Simulation summary

| Crystal | Symmetry | Theory | Remark | Highest zone-center phonon [cm⁻¹] |
|---|---|---|---|---|
| B1 Hf1 Rh3 | Pm-3m | r2SCAN | without LO-TO splitting | 563 |